RPBE run on Al2 Cu1 (space group I4/mcm), Cu vacancy defect paired with an interstitial O atom (remark: not checked against measurements) finished: ΔE_f relative to the most stable O site (Cu-rich limit set by E_f = 0 for a native defect) = 1.10 eV, ΔE_f relative to the most stable O site (Al-rich limit set by E_f = 0 for a native defect) = 0.35 eV, relative formation energy of O (most stable site = 0) at chemical potentials midway between the two limits = 0.72 eV
RPBE run on Si2 Zr1 (space group Cmcm), Zr vacancy defect paired with an interstitial O atom (remark: not checked against measurements) finished: ΔE_f relative to the most stable O site (Zr-rich limit set by E_f = 0 for a native defect) = 3.33 eV, ΔE_f relative to the most stable O site (Si-rich limit set by E_f = 0 for a native defect) = 0.00 eV, relative formation energy of O (most stable site = 0) at chemical potentials midway between the two limits = 1.12 eV
RPBE run on ZrAl (space group Cmcm), interstitial O next to a vacancy of Zr (remark: not checked against measurements; a lower pair with a displaced host atom isn't counted; only metastable, as the same atoms are lower as a pair) finished: ΔE_f relative to the most stable O site (Zr-rich limit set by E_f = 0 for a native defect) = 3.30 eV, ΔE_f relative to the most stable O site (Al-rich limit set by E_f = 0 for a native defect) = 2.12 eV, relative formation energy of O (most stable site = 0) at chemical potentials midway between the two limits = 2.71 eV
PBEsol run on Al2 Sc1 (space group Fd3̄m), Sc vacancy defect paired with an interstitial O atom (remark: not checked against measurements) finished: ΔE_f relative to the most stable O site (Al-rich limit set by E_f = 0 for a native defect) = 0.86 eV, ΔE_f relative to the most stable O site (Sc-rich limit set by E_f = 0 for a native defect) = 2.77 eV, relative formation energy of O (most stable site = 0) at chemical potentials midway between the two limits = 1.81 eV